Calculated properties

r2SCAN run on Ag2SiS3 [Cmc21] finished: hole mass (harmonic mean over directions) = 0.984 m_e
r2SCAN run on ordered SnSi1.5Ge0.5C2 [P3m1], [11-20] axis strained uniaxially by +0.5% finished: lowest optical phonon at the zone centre (negative if imaginary) = 72.91 cm⁻¹
PBEsol run on YAlN2 [P3m1] finished: static permittivity = 12.4
r2SCAN run on Li2SiTe3 [Cc] finished: hole mass (harmonic mean over directions) = 0.514 m_e
CAM-B3LYP+SOC run on ordered Si0.5Ge0.5O2 [C2/c] finished: calculated band gap = 9.53 eV
PBEsol run on BiSeO [I4/mmm] finished: bulk modulus = 77 GPa
HSE06 run on YSc2AlN4 [Cmmm] finished: calculated smallest direct gap = 1.262 eV
HSE06 run on Mg2NiCu3 [R-3m] finished: calculated band gap = 0.00 eV
LDA+U run on LiBiTi2O6 [P4mm] (remark: doubtful: it relaxed to a cell whose proportions differ from the given one's by over 8%) finished: elastic constant C44 = -29.62 GPa
MACE-MPA-0 (machine-learned potential) run on Sc6InGa2S3 [C2/m] finished: volume = 19.9 Å³ per atom
PBEsol+D3(BJ) run on ordered Mg0.5Hg0.5PbP2 [I-4] finished: energy of formation = 0.15 eV per atom
PBE0 run on Zn4S3Te [R3m] finished: lowest optical phonon at the zone centre (negative if imaginary) = 42.97 cm⁻¹
HISS+SOC run on CaAuNiGe2 [I-4m2] finished: density of states within about 0.2 eV of the Fermi level = 0.360 states/eV per atom
r2SCAN run on ordered Mg0.5Cd0.5S0.5Te0.5 [R3m], +1% isotropic strain within the (0001) plane finished: lattice constant a = 4.358 Å, lattice constant c = 21.26 Å, density = 4.222 g/cm³, mean distance to the nearest neighbour = 2.616 Å, shortest distance from S to its first shell of neighbours = 2.556 Å, longest distance from S to its first shell of neighbours = 2.578 Å
r2SCAN run on stannite Cu2HgSiTe4, +3% isotropic strain within the (110) plane (remark: without LO-TO splitting) finished: top optical phonon = 333 cm⁻¹
MACE-MPA-0 (machine-learned potential) run on CoAl5 [P4/mmm] finished: volume = 14.7 Å³ per atom
HSE06 run on YSc3In2N6 [P3m1], +1.5% isotropic strain within the (10-10) plane finished: calculated smallest direct gap = 1.975 eV, energy relative to the unstrained cell = 7.107 meV/atom, mean in-plane stress, positive in tension = 6.041 GPa
PBEsol run on KCuS [Cmcm] finished: mean electron mass = 0.14 electron masses
r2SCAN run on ordered Cs0.25K0.25Rb0.5MgP [I4mm], -1% isotropic strain within the (100) plane finished: volume = 26.6 Å³ per atom
TASK run on Al4SbBi3 [P-43m] finished: hole mass (harmonic mean over directions) = 0.134 m_e
LDA (VWN) run on Ni3Zn [Pm-3m] finished: density of states within about 0.2 eV of the Fermi level = 1.204 states/eV per atom, mean Fermi velocity = 2.222 10⁵ m/s, spin polarisation near the Fermi level = -30.21 %, largest spin moment on one atom = 0.384 μB
PET-OMat-S (machine-learned potential) run on In2GaN2As [P3m1] finished: volume = 18.4 Å³ per atom
r2SCAN run on ZrNbSiC [P63mc] finished: volume = 14.9 Å³ per atom
PBEsol run on Mg2RuGa [P63/mmc] finished: calculated band gap = 0.00 eV